DFT results

Ge3≡Ge• dangling bond near the SiO2/Ge(001) interface, 1.1 Å into the Ge from interface 2, total charge +1, reaction: Ge-H + H in a bond of the channel → bare Ge + H2; HISS (remark: one path at one site in one model; not checked against measurements); relative energy of the initial configuration (zero: isolated neutral dangling bond + gaseous H2 + hole at the top of the Ge valence band) 0.11 eV; E_TS − [E(DB⁰) + E(H2, gas) + E(h⁺ at Ge VBM)] 1.15 eV